First-principles data

ScTaOs2 (space group Fm-3m) by DFT (r2SCAN) → density 15.68 g/cm³, energy above competing phases -92 meV/atom, cohesive energy 7.66 eV/atom, states at Fermi level 0.09 per eV per atom
ordered Mg0.5Hg0.5Se (space group I-42d) by DFT (r2SCAN) → bulk modulus 49 GPa
Sr2Ga2O5 (space group Pbca), (100) surface by DFT (r2SCAN) → surface energy 1.04 J/m2
CuMo2O7 (space group P2/c) by r2SCAN+U → largest atomic moment 0.76 μB, magnetisation 0.00 T, lead of parallel spins over the best other order -7 meV per magnetic atom
Ag2MgSiS4 (space group Pc) by r2SCAN+rVV10 → formation energy -0.78 eV/atom
La4CoNi(011) slab (space group P2_1/m), spin-paired calculation by DFT (r2SCAN) → work function 2.59 eV
Cs3Ta(O2)4 (space group I-42m) by DFT (r2SCAN) → density 5.13 g/cm³, energy above competing phases 102 meV/atom, cohesive energy 4.30 eV/atom
pyrochlore La2Sn2O7, temperature: 300, mass of: La, mass: 175.0 by Boltzmann equation in r2SCAN, with La's mass set to 175 → mean lattice thermal conductivity at 300 K by the Boltzmann equation in r2SCAN, with one element's mass changed 7.00 W/(m K), lattice thermal conductivity in its best direction at 300 K by the Boltzmann equation in r2SCAN, with one element's mass changed 7.00 W/(m K), lattice thermal conductivity in its worst direction at 300 K by the Boltzmann equation in r2SCAN, with one element's mass changed 7.00 W/(m K), ratio of the best direction's lattice thermal conductivity to the worst's at 300 K by the Boltzmann equation in r2SCAN, with one element's mass changed 1.00, mean lattice thermal conductivity with one isotope of each element at 300 K by the Boltzmann equation in r2SCAN, with one element's mass changed 7.02 W/(m K), mean width of the phonons, as a share of their frequency, at 300 K by the Boltzmann equation in r2SCAN, with one element's mass changed 2.00 %
BaRhSn4(010) slab (space group Cmcm) by DFT (r2SCAN) → work function 4.04 eV
La2PdAs2 (space group P63/mmc) by DFT (r2SCAN) → formation energy -1.57 eV/atom
SrMg2Au4(112) slab (space group I4/mmm) by DFT (r2SCAN) → work function 3.56 eV
Th2SI2 (space group R-3m) by r2SCAN, for the best-conducting or the mean polarisation (remark: above a zero of ε1 at 2.14 eV that is too damped to count) → energy of the lowest plasmon for the best-conducting or the mean polarisation 15.96 eV
TcZnSn4 (space group I4/mcm) by DFT (r2SCAN) → shear modulus 52 GPa, Young's modulus 132 GPa
ordered MgTe0.5Se0.5 (space group P-4m2) by r2SCAN+rVV10 → volume 29.5 Å³/atom
SrRuO4 (space group I4_1/a) by hybrid DFT (HSE06) → theoretical band gap 2.18 eV
BaGeTeO6 (space group P312) by r2SCAN, for one domain at 0 K → size of the longitudinal piezoelectric coefficient d along c 0.0 pC/N